{"compound": "gaseous Ru(tBu-dad)", "system": "name: (1,4-di-tert-butyl-1,4-diazabutadiene)ruthenium", "method": "binary-encounter-Bethe (BEB) theory on Hartree-Fock orbitals with an ωB97M-V threshold", "remark": "not checked against measurements; its ionization threshold is unsure; Hartree-Fock's electronic state may differ from DFT's; a ground state's spin is unsure", "total ionization cross section at an incident electron energy of 50 eV [Å²]": 33.8, "total ionization cross section at an incident electron energy of 70 eV [Å²]": 35.8, "total ionization cross section at an incident electron energy of 100 eV [Å²]": 34.9, "total ionization cross section at an incident electron energy of 200 eV [Å²]": 27.9, "total ionization cross section at an incident electron energy of 500 eV [Å²]": 16.4, "total ionization cross section at an incident electron energy of 1000 eV [Å²]": 9.97}
{"compound": "gaseous Ni(PF3)", "system": "name: (trifluorophosphine)nickel", "method": "binary-encounter-Bethe (BEB) theory on Hartree-Fock orbitals with an ωB97M-V threshold", "remark": "not checked against measurements; its ionization threshold is unsure; Hartree-Fock's electronic state may differ from DFT's", "total ionization cross section at an incident electron energy of 50 eV [Å²]": 7.27, "total ionization cross section at an incident electron energy of 70 eV [Å²]": 8.49, "total ionization cross section at an incident electron energy of 100 eV [Å²]": 9.14, "total ionization cross section at an incident electron energy of 200 eV [Å²]": 8.66, "total ionization cross section at an incident electron energy of 500 eV [Å²]": 6.01, "total ionization cross section at an incident electron energy of 1000 eV [Å²]": 3.93}
{"compound": "gaseous Fe(CO)4(PH3)", "system": "name: tetracarbonyl(phosphine)iron", "method": "binary-encounter-Bethe (BEB) theory on Hartree-Fock orbitals with an ωB97M-V threshold", "remark": "not checked against measurements; its ionization threshold is unsure; Hartree-Fock's electronic state may differ from DFT's", "total ionization cross section at an incident electron energy of 50 eV [Å²]": 14.9, "total ionization cross section at an incident electron energy of 70 eV [Å²]": 16.8, "total ionization cross section at an incident electron energy of 100 eV [Å²]": 17.3, "total ionization cross section at an incident electron energy of 200 eV [Å²]": 15.0, "total ionization cross section at an incident electron energy of 500 eV [Å²]": 9.54, "total ionization cross section at an incident electron energy of 1000 eV [Å²]": 5.99}
{"compound": "gaseous Zr(NEtMe)2", "system": "name: bis(ethylmethylamido)zirconium", "method": "binary-encounter-Bethe (BEB) theory on Hartree-Fock orbitals with an ωB97M-V threshold", "remark": "not checked against measurements; Hartree-Fock's electronic state may differ from DFT's; a ground state's spin is unsure; spin-contaminated", "total ionization cross section at an incident electron energy of 50 eV [Å²]": 25.0, "total ionization cross section at an incident electron energy of 70 eV [Å²]": 26.2, "total ionization cross section at an incident electron energy of 100 eV [Å²]": 25.3, "total ionization cross section at an incident electron energy of 200 eV [Å²]": 19.9, "total ionization cross section at an incident electron energy of 500 eV [Å²]": 11.6, "total ionization cross section at an incident electron energy of 1000 eV [Å²]": 7.03}
{"compound": "gaseous Al(SH)2", "system": "name: bis(sulfanyl)aluminium", "method": "binary-encounter-Bethe (BEB) theory on Hartree-Fock orbitals with an ωB97M-V threshold", "remark": "not checked against measurements", "total ionization cross section at an incident electron energy of 50 eV [Å²]": 11.3, "total ionization cross section at an incident electron energy of 70 eV [Å²]": 11.2, "total ionization cross section at an incident electron energy of 100 eV [Å²]": 10.3, "total ionization cross section at an incident electron energy of 200 eV [Å²]": 7.54, "total ionization cross section at an incident electron energy of 500 eV [Å²]": 4.15, "total ionization cross section at an incident electron energy of 1000 eV [Å²]": 2.45}
{"compound": "gaseous AlMe(iPr)", "system": "name: isopropyl(methyl)aluminium", "method": "binary-encounter-Bethe (BEB) theory on Hartree-Fock orbitals with an ωB97M-V threshold", "remark": "not checked against measurements", "total ionization cross section at an incident electron energy of 50 eV [Å²]": 14.5, "total ionization cross section at an incident electron energy of 70 eV [Å²]": 15.0, "total ionization cross section at an incident electron energy of 100 eV [Å²]": 14.2, "total ionization cross section at an incident electron energy of 200 eV [Å²]": 10.9, "total ionization cross section at an incident electron energy of 500 eV [Å²]": 6.21, "total ionization cross section at an incident electron energy of 1000 eV [Å²]": 3.72}
{"compound": "gaseous BH(NEt2)", "system": "name: (diethylamido)hydridoboron", "method": "binary-encounter-Bethe (BEB) theory on Hartree-Fock orbitals with an ωB97M-V threshold", "remark": "not checked against measurements", "total ionization cross section at an incident electron energy of 50 eV [Å²]": 14.0, "total ionization cross section at an incident electron energy of 70 eV [Å²]": 14.9, "total ionization cross section at an incident electron energy of 100 eV [Å²]": 14.5, "total ionization cross section at an incident electron energy of 200 eV [Å²]": 11.5, "total ionization cross section at an incident electron energy of 500 eV [Å²]": 6.71, "total ionization cross section at an incident electron energy of 1000 eV [Å²]": 4.06}
{"compound": "gaseous Bi(SH)", "system": "name: (sulfanyl)bismuth", "method": "binary-encounter-Bethe (BEB) theory on Hartree-Fock orbitals with an ωB97M-V threshold", "remark": "not checked against measurements", "total ionization cross section at an incident electron energy of 50 eV [Å²]": 9.46, "total ionization cross section at an incident electron energy of 70 eV [Å²]": 9.18, "total ionization cross section at an incident electron energy of 100 eV [Å²]": 8.30, "total ionization cross section at an incident electron energy of 200 eV [Å²]": 5.94, "total ionization cross section at an incident electron energy of 500 eV [Å²]": 3.22, "total ionization cross section at an incident electron energy of 1000 eV [Å²]": 1.89}
{"compound": "gaseous SiMe2(nPr)", "system": "name: dimethyl(propyl)silicon", "method": "binary-encounter-Bethe (BEB) theory on Hartree-Fock orbitals with an ωB97M-V threshold", "remark": "not checked against measurements", "total ionization cross section at an incident electron energy of 50 eV [Å²]": 16.9, "total ionization cross section at an incident electron energy of 70 eV [Å²]": 17.6, "total ionization cross section at an incident electron energy of 100 eV [Å²]": 16.9, "total ionization cross section at an incident electron energy of 200 eV [Å²]": 13.1, "total ionization cross section at an incident electron energy of 500 eV [Å²]": 7.54, "total ionization cross section at an incident electron energy of 1000 eV [Å²]": 4.53}
{"compound": "gaseous YMe2", "system": "name: dimethylyttrium", "method": "binary-encounter-Bethe (BEB) theory on Hartree-Fock orbitals with an ωB97M-V threshold", "remark": "not checked against measurements; Hartree-Fock's electronic state may differ from DFT's", "total ionization cross section at an incident electron energy of 50 eV [Å²]": 12.0, "total ionization cross section at an incident electron energy of 70 eV [Å²]": 12.1, "total ionization cross section at an incident electron energy of 100 eV [Å²]": 11.3, "total ionization cross section at an incident electron energy of 200 eV [Å²]": 8.55, "total ionization cross section at an incident electron energy of 500 eV [Å²]": 4.86, "total ionization cross section at an incident electron energy of 1000 eV [Å²]": 2.91}
{"compound": "gaseous ZnH(NEtMe)", "system": "name: (ethylmethylamido)hydridozinc", "method": "binary-encounter-Bethe (BEB) theory on Hartree-Fock orbitals with an ωB97M-V threshold", "remark": "not checked against measurements", "total ionization cross section at an incident electron energy of 50 eV [Å²]": 12.8, "total ionization cross section at an incident electron energy of 70 eV [Å²]": 13.6, "total ionization cross section at an incident electron energy of 100 eV [Å²]": 13.4, "total ionization cross section at an incident electron energy of 200 eV [Å²]": 11.0, "total ionization cross section at an incident electron energy of 500 eV [Å²]": 6.75, "total ionization cross section at an incident electron energy of 1000 eV [Å²]": 4.21}
{"compound": "gaseous MgCl", "system": "name: magnesium monochloride", "method": "binary-encounter-Bethe (BEB) theory on Hartree-Fock orbitals with an ωB97M-V threshold", "remark": "not checked against measurements", "total ionization cross section at an incident electron energy of 50 eV [Å²]": 6.81, "total ionization cross section at an incident electron energy of 70 eV [Å²]": 6.63, "total ionization cross section at an incident electron energy of 100 eV [Å²]": 6.03, "total ionization cross section at an incident electron energy of 200 eV [Å²]": 4.36, "total ionization cross section at an incident electron energy of 500 eV [Å²]": 2.38, "total ionization cross section at an incident electron energy of 1000 eV [Å²]": 1.40}
{"compound": "gaseous SiCl2(NEt2)", "system": "name: dichloro(diethylamido)silicon", "method": "binary-encounter-Bethe (BEB) theory on Hartree-Fock orbitals with an ωB97M-V threshold", "remark": "not checked against measurements", "total ionization cross section at an incident electron energy of 50 eV [Å²]": 20.0, "total ionization cross section at an incident electron energy of 70 eV [Å²]": 21.2, "total ionization cross section at an incident electron energy of 100 eV [Å²]": 20.6, "total ionization cross section at an incident electron energy of 200 eV [Å²]": 16.2, "total ionization cross section at an incident electron energy of 500 eV [Å²]": 9.40, "total ionization cross section at an incident electron energy of 1000 eV [Å²]": 5.67}
{"compound": "gaseous Ir(C5Me5)(CO)2", "system": "name: dicarbonyl(pentamethylcyclopentadienyl)iridium", "method": "binary-encounter-Bethe (BEB) theory on Hartree-Fock orbitals with an ωB97M-V threshold", "remark": "not checked against measurements; Hartree-Fock's electronic state may differ from DFT's", "total ionization cross section at an incident electron energy of 50 eV [Å²]": 30.7, "total ionization cross section at an incident electron energy of 70 eV [Å²]": 33.1, "total ionization cross section at an incident electron energy of 100 eV [Å²]": 32.7, "total ionization cross section at an incident electron energy of 200 eV [Å²]": 26.6, "total ionization cross section at an incident electron energy of 500 eV [Å²]": 15.9, "total ionization cross section at an incident electron energy of 1000 eV [Å²]": 9.70}
{"compound": "gaseous W(CO)5(N2)", "system": "name: pentacarbonyl(dinitrogen)tungsten", "method": "binary-encounter-Bethe (BEB) theory on Hartree-Fock orbitals with an ωB97M-V threshold", "remark": "not checked against measurements; its ionization threshold is unsure; Hartree-Fock's electronic state may differ from DFT's", "total ionization cross section at an incident electron energy of 50 eV [Å²]": 18.2, "total ionization cross section at an incident electron energy of 70 eV [Å²]": 20.2, "total ionization cross section at an incident electron energy of 100 eV [Å²]": 20.5, "total ionization cross section at an incident electron energy of 200 eV [Å²]": 17.4, "total ionization cross section at an incident electron energy of 500 eV [Å²]": 10.8, "total ionization cross section at an incident electron energy of 1000 eV [Å²]": 6.69}
{"compound": "gaseous Hf(MeCp)(NMe2)2", "system": "name: bis(dimethylamido)(methylcyclopentadienyl)hafnium", "method": "binary-encounter-Bethe (BEB) theory on Hartree-Fock orbitals with an ωB97M-V threshold", "remark": "not checked against measurements; Hartree-Fock's electronic state may differ from DFT's", "total ionization cross section at an incident electron energy of 50 eV [Å²]": 32.2, "total ionization cross section at an incident electron energy of 70 eV [Å²]": 33.9, "total ionization cross section at an incident electron energy of 100 eV [Å²]": 32.9, "total ionization cross section at an incident electron energy of 200 eV [Å²]": 26.0, "total ionization cross section at an incident electron energy of 500 eV [Å²]": 15.2, "total ionization cross section at an incident electron energy of 1000 eV [Å²]": 9.20}
{"compound": "gaseous Rh(CO)(NH3)", "system": "name: ammine(carbonyl)rhodium", "method": "binary-encounter-Bethe (BEB) theory on Hartree-Fock orbitals with an ωB97M-V threshold", "remark": "not checked against measurements; Hartree-Fock's electronic state may differ from DFT's", "total ionization cross section at an incident electron energy of 50 eV [Å²]": 11.0, "total ionization cross section at an incident electron energy of 70 eV [Å²]": 11.8, "total ionization cross section at an incident electron energy of 100 eV [Å²]": 11.7, "total ionization cross section at an incident electron energy of 200 eV [Å²]": 9.71, "total ionization cross section at an incident electron energy of 500 eV [Å²]": 5.93, "total ionization cross section at an incident electron energy of 1000 eV [Å²]": 3.66}
{"compound": "gaseous CoCp(C2H4)", "system": "name: (cyclopentadienyl)(ethylene)cobalt", "method": "binary-encounter-Bethe (BEB) theory on Hartree-Fock orbitals with an ωB97M-V threshold", "remark": "not checked against measurements; Hartree-Fock's electronic state may differ from DFT's", "total ionization cross section at an incident electron energy of 50 eV [Å²]": 17.5, "total ionization cross section at an incident electron energy of 70 eV [Å²]": 18.6, "total ionization cross section at an incident electron energy of 100 eV [Å²]": 18.3, "total ionization cross section at an incident electron energy of 200 eV [Å²]": 14.9, "total ionization cross section at an incident electron energy of 500 eV [Å²]": 9.06, "total ionization cross section at an incident electron energy of 1000 eV [Å²]": 5.59}
{"compound": "gaseous Nb(NMe2)", "system": "name: (dimethylamido)niobium", "method": "binary-encounter-Bethe (BEB) theory on Hartree-Fock orbitals with an ωB97M-V threshold", "remark": "not checked against measurements; Hartree-Fock's electronic state may differ from DFT's", "total ionization cross section at an incident electron energy of 50 eV [Å²]": 13.9, "total ionization cross section at an incident electron energy of 70 eV [Å²]": 14.2, "total ionization cross section at an incident electron energy of 100 eV [Å²]": 13.6, "total ionization cross section at an incident electron energy of 200 eV [Å²]": 10.5, "total ionization cross section at an incident electron energy of 500 eV [Å²]": 6.12, "total ionization cross section at an incident electron energy of 1000 eV [Å²]": 3.69}
{"compound": "gaseous WCp(CO)", "system": "name: carbonyl(cyclopentadienyl)tungsten", "method": "binary-encounter-Bethe (BEB) theory on Hartree-Fock orbitals with an ωB97M-V threshold", "remark": "not checked against measurements; Hartree-Fock's electronic state may differ from DFT's; a ground state's spin is unsure", "total ionization cross section at an incident electron energy of 50 eV [Å²]": 17.3, "total ionization cross section at an incident electron energy of 70 eV [Å²]": 18.3, "total ionization cross section at an incident electron energy of 100 eV [Å²]": 17.9, "total ionization cross section at an incident electron energy of 200 eV [Å²]": 14.3, "total ionization cross section at an incident electron energy of 500 eV [Å²]": 8.45, "total ionization cross section at an incident electron energy of 1000 eV [Å²]": 5.15}
{"compound": "gaseous RhCp(CO)(NMe3)", "system": "name: carbonyl(cyclopentadienyl)(trimethylamine)rhodium", "method": "binary-encounter-Bethe (BEB) theory on Hartree-Fock orbitals with an ωB97M-V threshold", "remark": "not checked against measurements; Hartree-Fock's electronic state may differ from DFT's", "total ionization cross section at an incident electron energy of 50 eV [Å²]": 27.7, "total ionization cross section at an incident electron energy of 70 eV [Å²]": 29.7, "total ionization cross section at an incident electron energy of 100 eV [Å²]": 29.3, "total ionization cross section at an incident electron energy of 200 eV [Å²]": 23.7, "total ionization cross section at an incident electron energy of 500 eV [Å²]": 14.2, "total ionization cross section at an incident electron energy of 1000 eV [Å²]": 8.64}
{"compound": "gaseous CClBrI", "system": "name: bromochloroiodomethyl radical", "method": "binary-encounter-Bethe (BEB) theory on Hartree-Fock orbitals with an ωB97M-V threshold", "remark": "not checked against measurements", "total ionization cross section at an incident electron energy of 50 eV [Å²]": 13.3, "total ionization cross section at an incident electron energy of 70 eV [Å²]": 13.5, "total ionization cross section at an incident electron energy of 100 eV [Å²]": 12.7, "total ionization cross section at an incident electron energy of 200 eV [Å²]": 9.57, "total ionization cross section at an incident electron energy of 500 eV [Å²]": 5.38, "total ionization cross section at an incident electron energy of 1000 eV [Å²]": 3.20}
{"compound": "gaseous TaH4", "system": "name: tantalum tetrahydride", "method": "binary-encounter-Bethe (BEB) theory on Hartree-Fock orbitals with an ωB97M-V threshold", "remark": "not checked against measurements; Hartree-Fock's electronic state may differ from DFT's", "total ionization cross section at an incident electron energy of 50 eV [Å²]": 6.94, "total ionization cross section at an incident electron energy of 70 eV [Å²]": 7.00, "total ionization cross section at an incident electron energy of 100 eV [Å²]": 6.57, "total ionization cross section at an incident electron energy of 200 eV [Å²]": 4.99, "total ionization cross section at an incident electron energy of 500 eV [Å²]": 2.85, "total ionization cross section at an incident electron energy of 1000 eV [Å²]": 1.71}
{"compound": "gaseous SiH2(NEt2)2", "system": "name: bis(diethylamino)silane (BDEAS)", "method": "binary-encounter-Bethe (BEB) theory on Hartree-Fock orbitals with an ωB97M-V threshold", "remark": "not checked against measurements", "total ionization cross section at an incident electron energy of 50 eV [Å²]": 27.2, "total ionization cross section at an incident electron energy of 70 eV [Å²]": 29.1, "total ionization cross section at an incident electron energy of 100 eV [Å²]": 28.4, "total ionization cross section at an incident electron energy of 200 eV [Å²]": 22.5, "total ionization cross section at an incident electron energy of 500 eV [Å²]": 13.1, "total ionization cross section at an incident electron energy of 1000 eV [Å²]": 7.95}